{"formula": "rutile SnO2", "sg": "P42/mnm", "case": "interstitial Zr, in the lowest form on its migration path", "xc": "r2SCAN", "remark": "not checked against measurements", "relaxation volume (charge +4, Fermi level at the valence band top) [Å³]": 17.4, "relaxation volume (charge +4, Fermi level at the conduction band bottom) [Å³]": 51.6}
{"formula": "alpha-GaN", "case": "pair made of a Mg-for-Ga substitution and a Si-for-Ga substitution, most stable configuration of each charge state", "xc": "r2SCAN", "remark": "not checked against measurements", "relaxation volume (charge 0) [Å³]": -2.7, "slope of the formation energy with tensile biaxial strain in the (001) plane (charge 0) [meV/%]": 32, "slope of the formation energy with tensile strain under uniaxial stress along [100] (charge 0, minimum over orientations) [meV/%]": 0, "slope of the formation energy with tensile strain under uniaxial stress along [100] (charge 0, maximum over orientations) [meV/%]": 16}
{"formula": "periclase (MgO)", "case": "pair made of a F-for-O substitution and a Li-for-Mg substitution, most stable configuration of each charge state", "xc": "r2SCAN", "remark": "not checked against measurements", "relaxation volume (charge 0) [Å³]": 0.1, "slope of the formation energy with tensile biaxial strain in the (001) plane (charge 0, minimum over orientations) [meV/%]": -9, "slope of the formation energy with tensile biaxial strain in the (001) plane (charge 0, maximum over orientations) [meV/%]": 3, "slope of the formation energy with tensile strain under uniaxial stress along [110] (charge 0, minimum over orientations) [meV/%]": -4, "slope of the formation energy with tensile strain under uniaxial stress along [110] (charge 0, maximum over orientations) [meV/%]": 1}
{"formula": "zinc-blende CdTe", "sg": "F-43m", "case": "vacancy of Te next to a vacancy of Te, in its lowest form at each charge", "xc": "HSE06", "remark": "not checked against measurements", "relaxation volume (charge +2, Fermi level at the valence band top) [Å³]": 27.1, "relaxation volume (charge +2, Fermi level at the conduction band bottom) [Å³]": 54.6, "slope of the formation energy with tensile biaxial strain in the (001) plane (charge +2, Fermi level at the valence band top, minimum over orientations) [meV/%]": -51, "slope of the formation energy with tensile biaxial strain in the (001) plane (charge +2, Fermi level at the valence band top, maximum over orientations) [meV/%]": -45, "slope of the formation energy with tensile strain under uniaxial stress along [110] (charge +2, Fermi level at the valence band top, minimum over orientations) [meV/%]": -38, "slope of the formation energy with tensile strain under uniaxial stress along [110] (charge +2, Fermi level at the valence band top, maximum over orientations) [meV/%]": -12}
{"formula": "diamond-cubic Ge", "case": "substitutional Nb atom, most stable configuration of each charge state", "xc": "r2SCAN", "relaxation volume (charge -1, Fermi level at the valence band top) [Å³]": 10.4, "relaxation volume (charge -1, Fermi level at the conduction band bottom) [Å³]": 3.0, "slope of the formation energy with tensile biaxial strain in the (001) plane (charge -1, Fermi level at the valence band top) [meV/%]": -61, "slope of the formation energy with tensile strain under uniaxial stress along [110] (charge -1, Fermi level at the valence band top) [meV/%]": -30}
{"formula": "monoclinic Ga2O3", "case": "pair made of a Be-for-Ga substitution and a Fe-for-Ga substitution, most stable configuration of each charge state", "xc": "DD-r2SCAN", "remark": "not checked against measurements", "relaxation volume (charge -1, Fermi level at the valence band top) [Å³]": -5.1, "relaxation volume (charge -1, Fermi level at the conduction band bottom) [Å³]": -12.3}
{"formula": "m-HfO2", "case": "pair made of an In-for-Hf substitution and a Ti-for-Hf substitution, most stable configuration of each charge state", "xc": "HSE06", "remark": "not checked against measurements", "relaxation volume (charge -1, Fermi level at the valence band top) [Å³]": -1.0, "relaxation volume (charge -1, Fermi level at the conduction band bottom) [Å³]": -1.1, "slope of the formation energy with tensile biaxial strain in the (001) plane (charge -1, Fermi level at the valence band top) [meV/%]": 41, "slope of the formation energy with tensile strain under uniaxial stress along [100] (charge -1, Fermi level at the valence band top) [meV/%]": -28}
{"formula": "A-La2O3", "case": "pair made of an Al-for-La substitution and a Zr-for-La substitution, most stable configuration of each charge state", "xc": "r2SCAN", "remark": "not checked against measurements", "relaxation volume (charge -1, Fermi level at the valence band top) [Å³]": -7.9, "relaxation volume (charge -1, Fermi level at the conduction band bottom) [Å³]": -8.2, "slope of the formation energy with tensile biaxial strain in the (001) plane (charge -1, Fermi level at the valence band top) [meV/%]": 185, "slope of the formation energy with tensile strain under uniaxial stress along [100] (charge -1, Fermi level at the valence band top, minimum over orientations) [meV/%]": -27, "slope of the formation energy with tensile strain under uniaxial stress along [100] (charge -1, Fermi level at the valence band top, maximum over orientations) [meV/%]": 67}
{"formula": "rutile GeO2", "case": "Cd-for-Ge substitution, most stable configuration of each charge state", "xc": "r2SCAN", "remark": "not checked against measurements", "relaxation volume (charge -2, Fermi level at the valence band top) [Å³]": 16.2, "relaxation volume (charge -2, Fermi level at the conduction band bottom) [Å³]": -0.3, "slope of the formation energy with tensile biaxial strain in the (001) plane (charge -2, Fermi level at the valence band top) [meV/%]": -278, "slope of the formation energy with tensile strain under uniaxial stress along [100] (charge -2, Fermi level at the valence band top) [meV/%]": -73}
{"formula": "zinc-blende SiGe", "sg": "F-43m", "case": "Au on Si's site, an ordered alloy, in its lowest form at each charge", "xc": "DD-r2SCAN", "remark": "the spin is unsure; not checked against measurements", "relaxation volume (charge +1, Fermi level at the valence band top) [Å³]": 5.2, "relaxation volume (charge +1, Fermi level at the conduction band bottom) [Å³]": 2.5, "slope of the formation energy with tensile biaxial strain in the (001) plane (charge +1, Fermi level at the valence band top, minimum over orientations) [meV/%]": -112, "slope of the formation energy with tensile biaxial strain in the (001) plane (charge +1, Fermi level at the valence band top, maximum over orientations) [meV/%]": 116, "slope of the formation energy with tensile strain under uniaxial stress along [110] (charge +1, Fermi level at the valence band top, minimum over orientations) [meV/%]": -54, "slope of the formation energy with tensile strain under uniaxial stress along [110] (charge +1, Fermi level at the valence band top, maximum over orientations) [meV/%]": 56}
{"formula": "diamond cubic Si", "sg": "Fd-3m", "case": "S on Si's site next to interstitial Ni, in its lowest form at each charge", "xc": "DD-r2SCAN", "relaxation volume (charge +2, Fermi level at the valence band top) [Å³]": 6.8, "relaxation volume (charge +2, Fermi level at the conduction band bottom) [Å³]": 1.3, "slope of the formation energy with tensile biaxial strain in the (001) plane (charge +2, Fermi level at the valence band top, minimum over orientations) [meV/%]": -66, "slope of the formation energy with tensile biaxial strain in the (001) plane (charge +2, Fermi level at the valence band top, maximum over orientations) [meV/%]": -32, "slope of the formation energy with tensile strain under uniaxial stress along [110] (charge +2, Fermi level at the valence band top, minimum over orientations) [meV/%]": -57, "slope of the formation energy with tensile strain under uniaxial stress along [110] (charge +2, Fermi level at the valence band top, maximum over orientations) [meV/%]": -5}
{"formula": "zircon-type ZrSiO4", "case": "pair made of a P-for-Si substitution and an Y-for-Zr substitution, most stable configuration of each charge state", "xc": "DD-r2SCAN", "remark": "the pair may not be bound; not checked against measurements", "relaxation volume (charge -2, Fermi level at the valence band top) [Å³]": 13.6, "relaxation volume (charge -2, Fermi level at the conduction band bottom) [Å³]": 5.0, "slope of the formation energy with tensile biaxial strain in the (001) plane (charge -2, Fermi level at the valence band top) [meV/%]": -177, "slope of the formation energy with tensile strain under uniaxial stress along [100] (charge -2, Fermi level at the valence band top, minimum over orientations) [meV/%]": -87, "slope of the formation energy with tensile strain under uniaxial stress along [100] (charge -2, Fermi level at the valence band top, maximum over orientations) [meV/%]": -81}
{"formula": "α-Al2O3", "sg": "R-3c", "case": "Mg on Al's site next to Mg on Al's site, in its lowest form at each charge", "xc": "HSE06", "remark": "not checked against measurements", "relaxation volume (charge 0) [Å³]": 10.3}
{"formula": "Al5Mo", "sg": "R-3c", "case": "interstitial N next to a vacancy of Mo", "xc": "r2SCAN", "remark": "probably only metastable against splitting into two defects", "relaxation volume (192-site supercell) [Å³]": 4.2, "distance from the defect atom to the nearest Al atom [Å]": 1.94, "distance from the N defect atom to the center of the vacant site [Å]": 1.93}
{"formula": "α-quartz SiO2", "sg": "P3221", "case": "pair made of an Al-for-Si substitution and a S-for-O substitution, most stable configuration of each charge state", "xc": "HSE06", "remark": "not checked against measurements", "relaxation volume (charge -1, Fermi level at the valence band top) [Å³]": 30.9, "relaxation volume (charge -1, Fermi level at the conduction band bottom) [Å³]": 14.0, "slope of the formation energy with tensile biaxial strain in the (001) plane (charge -1, Fermi level at the valence band top) [meV/%]": -123, "slope of the formation energy with tensile strain under uniaxial stress along [100] (charge -1, Fermi level at the valence band top, minimum over orientations) [meV/%]": -85, "slope of the formation energy with tensile strain under uniaxial stress along [100] (charge -1, Fermi level at the valence band top, maximum over orientations) [meV/%]": -34}
{"formula": "4H-SiC", "case": "pair made of a B-for-Si substitution and a C-on-Si antisite defect, most stable configuration of each charge state", "xc": "DD-r2SCAN", "remark": "not checked against measurements", "relaxation volume (charge 0) [Å³]": -13.1, "slope of the formation energy with tensile biaxial strain in the (001) plane (charge 0) [meV/%]": 315, "slope of the formation energy with tensile strain under uniaxial stress along [100] (charge 0, minimum over orientations) [meV/%]": 73, "slope of the formation energy with tensile strain under uniaxial stress along [100] (charge 0, maximum over orientations) [meV/%]": 183}
{"formula": "zinc-blende GaP", "sg": "F-43m", "case": "Be on Ga's site, in its lowest form at each charge", "xc": "HSE06", "remark": "not checked against measurements", "relaxation volume (charge -1, Fermi level at the valence band top) [Å³]": -11.9, "relaxation volume (charge -1, Fermi level at the conduction band bottom) [Å³]": -8.6, "slope of the formation energy with tensile biaxial strain in the (001) plane (charge -1, Fermi level at the valence band top) [meV/%]": 74, "slope of the formation energy with tensile strain under uniaxial stress along [110] (charge -1, Fermi level at the valence band top) [meV/%]": 36}
{"formula": "cubic BAs", "sg": "F-43m", "case": "pair made of a Si-for-B substitution and a vacancy on the B sublattice, at the energy minimum of the migration path", "xc": "PBEsol", "remark": "not checked against measurements", "relaxation volume (charge -2, Fermi level at the valence band top) [Å³]": 9.7, "relaxation volume (charge -2, Fermi level at the conduction band bottom) [Å³]": 12.0}
{"formula": "cubic ZnS", "case": "pair made of a Li-for-Zn substitution and a vacancy on the Zn sublattice, at the energy minimum of the migration path", "xc": "PBEsol", "remark": "the pair may not be bound; not checked against measurements", "relaxation volume (charge -3, Fermi level at the valence band top) [Å³]": -9.5, "relaxation volume (charge -3, Fermi level at the conduction band bottom) [Å³]": -35.8}
{"formula": "cubic Y2O3", "sg": "Ia-3", "case": "Ca on Y's site, in its lowest form at each charge", "xc": "r2SCAN", "remark": "not checked against measurements", "relaxation volume (charge -1, Fermi level at the valence band top) [Å³]": 2.8, "relaxation volume (charge -1, Fermi level at the conduction band bottom) [Å³]": -1.5, "slope of the formation energy with tensile biaxial strain in the (001) plane (charge -1, Fermi level at the valence band top) [meV/%]": -26, "slope of the formation energy with tensile strain under uniaxial stress along [110] (charge -1, Fermi level at the valence band top, minimum over orientations) [meV/%]": -15, "slope of the formation energy with tensile strain under uniaxial stress along [110] (charge -1, Fermi level at the valence band top, maximum over orientations) [meV/%]": -6}
{"formula": "zinc-blende GaAs", "sg": "F-43m", "case": "As on Ga's site next to Mg on Ga's site, in its lowest form at each charge", "xc": "r2SCAN", "relaxation volume (charge +1, Fermi level at the valence band top) [Å³]": 12.2, "relaxation volume (charge +1, Fermi level at the conduction band bottom) [Å³]": 30.0, "slope of the formation energy with tensile biaxial strain in the (001) plane (charge +1, Fermi level at the valence band top, minimum over orientations) [meV/%]": -68, "slope of the formation energy with tensile biaxial strain in the (001) plane (charge +1, Fermi level at the valence band top, maximum over orientations) [meV/%]": -61, "slope of the formation energy with tensile strain under uniaxial stress along [110] (charge +1, Fermi level at the valence band top, minimum over orientations) [meV/%]": -33, "slope of the formation energy with tensile strain under uniaxial stress along [110] (charge +1, Fermi level at the valence band top, maximum over orientations) [meV/%]": -29}
{"formula": "HfZrO4", "sg": "Pc", "case": "pair made of a Sc-for-Hf substitution and a Ta-for-Hf substitution, atomically ordered alloy, global-minimum geometry for each charge state q", "xc": "HSE06", "remark": "not checked against measurements", "relaxation volume (charge 0) [Å³]": -3.2, "slope of the formation energy with tensile biaxial strain in the (001) plane (charge 0) [meV/%]": 59, "slope of the formation energy with tensile strain under uniaxial stress along [100] (charge 0) [meV/%]": 12}
{"formula": "wurtzite AlN", "case": "pair made of a Ca-for-Al substitution and a S-for-N substitution, most stable configuration of each charge state", "xc": "r2SCAN", "remark": "the pair may not be bound; not checked against measurements", "relaxation volume (charge +2, Fermi level at the valence band top) [Å³]": 24.4, "relaxation volume (charge +2, Fermi level at the conduction band bottom) [Å³]": 37.9, "slope of the formation energy with tensile biaxial strain in the (001) plane (charge +2, Fermi level at the valence band top) [meV/%]": -333, "slope of the formation energy with tensile strain under uniaxial stress along [100] (charge +2, Fermi level at the valence band top, minimum over orientations) [meV/%]": -119, "slope of the formation energy with tensile strain under uniaxial stress along [100] (charge +2, Fermi level at the valence band top, maximum over orientations) [meV/%]": -119}
{"formula": "cubic IrAl", "sg": "Pm-3m", "case": "N at a vacancy of Ir near Ir on Al's site", "xc": "r2SCAN", "relaxation volume (216-site supercell) [Å³]": 0.0, "distance from the defect atom to the nearest Al atom [Å]": 1.91, "Bader charge of the N defect atom [e]": -2.19}
{"formula": "monoclinic ZrO2", "sg": "P21/c", "case": "Cl on O's site next to Sr on Zr's site, in its lowest form at each charge", "xc": "r2SCAN", "remark": "not checked against measurements", "relaxation volume (charge -1, Fermi level at the valence band top) [Å³]": 15.2, "relaxation volume (charge -1, Fermi level at the conduction band bottom) [Å³]": 15.1, "slope of the formation energy with tensile biaxial strain in the (001) plane (charge -1, Fermi level at the valence band top) [meV/%]": -482, "slope of the formation energy with tensile strain under uniaxial stress along [100] (charge -1, Fermi level at the valence band top) [meV/%]": -108}
{"formula": "hexagonal Ti5Si3", "sg": "P63/mcm", "case": "V_Si–C complex, C at a site neighboring 6 Ti", "xc": "r2SCAN", "remark": "rough, from a coarse k-mesh", "relaxation volume [Å³]": -4.2}
{"formula": "hafnon (HfSiO4)", "case": "pair made of a B-for-Si substitution and a P-for-Si substitution, most stable configuration of each charge state", "xc": "DD-r2SCAN", "remark": "the pair may not be bound; not checked against measurements", "relaxation volume (charge -2, Fermi level at the valence band top) [Å³]": -1.0, "relaxation volume (charge -2, Fermi level at the conduction band bottom) [Å³]": -8.8, "slope of the formation energy with tensile biaxial strain in the (001) plane (charge -2, Fermi level at the valence band top) [meV/%]": 58, "slope of the formation energy with tensile strain under uniaxial stress along [100] (charge -2, Fermi level at the valence band top, minimum over orientations) [meV/%]": 23, "slope of the formation energy with tensile strain under uniaxial stress along [100] (charge -2, Fermi level at the valence band top, maximum over orientations) [meV/%]": 32}
{"formula": "sinoite (Si2N2O)", "case": "pair made of a N-on-O antisite defect and a vacancy on the O sublattice, most stable configuration of each charge state", "xc": "r2SCAN", "remark": "not checked against measurements", "relaxation volume (charge 0) [Å³]": -5.5}
{"formula": "β-Si3N4", "case": "pair made of a Hf-for-Si substitution and interstitial O, most stable configuration of each charge state", "xc": "r2SCAN", "remark": "not checked against measurements", "relaxation volume (charge 0) [Å³]": 14.2, "slope of the formation energy with tensile biaxial strain in the (001) plane (charge 0) [meV/%]": -274, "slope of the formation energy with tensile strain under uniaxial stress along [100] (charge 0, minimum over orientations) [meV/%]": -114, "slope of the formation energy with tensile strain under uniaxial stress along [100] (charge 0, maximum over orientations) [meV/%]": -41}